Computed values

1. CsBrF2 (Pnnm), +0.5% biaxial strain in the (010) plane: DFT (r2SCAN) total (electronic + ionic) dielectric constant 5
2. MgZrIrTl (F-43m): DFT (LDA) (remark: doubtful) total (electronic + ionic) dielectric constant 38